First-principles data

FeScSi in I4/mmm, (1 0 0)-oriented surface, slab thickness = 7.7 Å
functional: HSE
net magnetic moment μ: 0.66 μ_B/atom

AgZn4 in C2/m, (0 0 1)-oriented surface, slab thickness = 11.0 Å
functional: HSE
remark: doubtful: it includes the strain energy of another functional's geometry
surface energy per unit area: 0.89 J m⁻²

Pt5Se7Te3 in P1
functional: mBEEF
electronic DOS in a window of about ±0.4 eV centered on the Fermi energy: 0.273 states/eV per atom

ErO8P2Sc in I-4m2
functional: GGA-PBEsol
volumetric mass density: 4.992 g/cm³
mean NN distance: 1.661 Å
unit-cell edge length a: 6.748 Å
lattice parameter c: 5.876 Å
Sc–neighbour distance averaged over the 8 closest atoms: 2.240 Å
Er–neighbour distance averaged over the 8 closest atoms: 2.288 Å